First-principles data

Compound, Space group, Theory, Result
RhPSe, Pbca, DFT (r2SCAN), "theoretical smallest direct band-gap energy Eg,dir 1.37 eV"
CaYTi2O6, Pc, r²SCAN+U, saturation magnetic polarisation Js 0.10 T